MgGeN2 in P21/c; GGA-PBE; mean Mg-site bond distance (CN = 4): 2.090 angstrom
monoclinic Sn3Pb4Si3 in Cm, No. 8; r²SCAN+rVV10; N(E) within ~0.2 eV of EF: 0.128 states/eV per atom
orthorhombic Cu4CoNiSn2 in Amm2, No. 38, -1.2% [001] uniaxial strain; GGA-PBE; lattice parameter a: 4.338 angstrom; unit-cell parameter b: 5.371 angstrom; lattice constant c: 9.478 angstrom; crystal density: 9.162 g/cm³; mean NN distance: 2.580 angstrom; minimum distance from Cu to its nearest neighbors: 2.529 angstrom
rhombohedral PbSi4C5 in R3m, No. 160; PET-OMat-S (machine-learned potential); polycrystalline shear modulus in the Voigt-Reuss-Hill approximation: 132.0 GPa; VRH-averaged elastic modulus E: 314.1 GPa; C11: 364.9 GPa; C12: 68.94 GPa; C13: 56.61 GPa; C33: 429.1 GPa